| Formula | Theory | Remark | Result |
|---|---|---|---|
| R-3c CaCO3(10-14) on Pna21 ZnSiN2(010) | r2SCAN+rVV10 | - | work of separation 1.17 J m⁻²; closest atomic contact across the interface 1.74 Å; interface dipole barrier -1.34 eV |
| ZrIr2 on InAs(001) | r2SCAN with HSE06 band edges | this method failed its lab check | E_c − E_F at the interface -0.53 eV; E_F − E_v at the interface 0.78 eV |